Cr in place of Ga at the 180° domain wall on (21-30) in wurtzite GaN, an IDB* with a kink every 2½ cells, whose step moves those kinks, charge 0, one defect per 87 Å² of wall by r2SCAN+rVV10 → smallest Cr bond length, most stable domain-wall configuration 1.94 angstrom, Cr Bader charge at the energetically favoured wall site 1.59 e, magnetic moment of Cr (at its best place at the wall) 2.64 μB, minimum Cr bond length in the lower-energy domain 1.95 angstrom, q_Bader(Cr) in the preferred domain 1.60 e, magnetic moment of Cr (in its preferred domain) 2.63 μB